{"compound": "NiPtRhOs", "space_group": "Pmmm", "method": "MVS", "density of states within about 0.2 eV of the Fermi level [states/eV per atom]": 1.420, "mean Fermi velocity [10⁵ m/s]": 3.218}
{"compound": "NbS", "space_group": "P-6m2", "system": "+1.5% uniaxial strain along [1-100]", "method": "GGA-PBEsol", "density of states within about 0.2 eV of the Fermi level [states/eV per atom]": 0.600, "mean Fermi velocity [10⁵ m/s]": 5.784, "energy relative to the unstrained cell [meV/atom]": 2.558, "uniaxial stress, positive in tension [GPa]": 3.464}
{"compound": "Mo7Ni", "space_group": "P4/mmm", "system": "on the lattice of TiMo7", "method": "GGA-PBEsol", "density of states within about 0.2 eV of the Fermi level [states/eV per atom]": 0.894}
{"compound": "Ni7Co2", "space_group": "P-31m", "method": "r²SCAN", "density of states within about 0.2 eV of the Fermi level [states/eV per atom]": 0.967, "spin polarisation near the Fermi level [%]": -71.83, "largest spin moment on one atom [μB]": 1.966}